monoclinic hafnium oxide (P21/c), O_i-H_i complex, charge +1, at a 3-fold site of O, C1 symmetry, local vibrational mode: the 2nd highest of 4, a bend or wag of H across its bond to O by DFT (r2SCAN) → harmonic frequency 917 cm^-1, harmonic frequency ω with an O atom 0.97 Å away from the defect's H labeled as ¹⁸O instead of ¹⁶O 913 cm^-1
wurtzite GaN (P63mc), interstitial F next to interstitial H, charge 0, Cs symmetry, local vibrational mode: the highest of 8, mainly a stretch of N-H by PBEsol at r²SCAN's lattice → harmonic frequency 3430 cm^-1
diamond cubic silicon, C_i-Sb_Si complex, charge +1, Cs symmetry, local vibrational mode: the 2nd highest of 3, mainly a stretch of Si-C by DFT (r2SCAN) → harmonic frequency 951 cm^-1, harmonic vibrational frequency (64-site supercell, single k-point) 950 cm^-1, harmonic frequency with ¹³C substituted for ¹²C at the defect C atom 923 cm^-1, harmonic frequency with one ²⁸Si atom 1.73 Å from the defect's C replaced by ³⁰Si 944 cm^-1
α-quartz silica, Cu_i-B_Si complex, charge +1, C1 symmetry, local vibrational mode: the 2nd highest of 3, mostly of atoms other than the defect's B, in a phonon gap by HSE06 at r²SCAN's lattice (remark: its lab check passed, but had no case like this) → harmonic frequency 975 cm^-1
β-Si3N4(0001) with 6.0 NH2/nm² and 6.0 NH/nm², band of the scissor of NH2 bonded to Si (6 modes per cell) at the reacting site after the step N-MoF5* + N2H4 → N-MoF4(NHNH2)* + HF (earlier: MoF6 binds at N-H and loses F as HF; one surface proton had also moved), supercell cross-section 1.5 nm² by r²SCAN+rVV10 (remark: such values missed their lab check in r2SCAN+rVV10; the product may have lower forms) → intensity-weighted band center in the harmonic approximation 1572 cm^-1, ν̃_harm with H replaced by ²H 1177 cm^-1
tetragonal zirconium silicate (I41/amd), H_i-V_O complex, charge -1, C1 symmetry, local vibrational mode: the highest of 2 by PBEsol at r²SCAN's lattice → harmonic frequency 1393 cm^-1
alpha-alumina (R-3c), H_i-Mg_Al complex, charge 0, C1 symmetry, local vibrational mode: the 2nd highest of 3, a bend or wag of H across its bond to O by HSE06 at r²SCAN's lattice → harmonic frequency 1375 cm^-1
Ge(100)-(2×1) surface made up of H–Ge–Ge–OH dimers with all OH groups on one side of the row, band of the bend of OH bonded to Ge (3 modes per cell) at the reacting site before the step O-H* + Hf(NEtMe)4 → O-Hf(NEtMe)3* + HNEtMe, supercell cross-section 1.3 nm² by rev-vdW-DF2 → intensity-weighted band center in the harmonic approximation 913 cm^-1